First-principles data

1. Bi2 Sb2 Se1 Te5, neutral bismuth-on-antimony antisite in a sheet, 20-atom cell: PBE IP 5.19 eV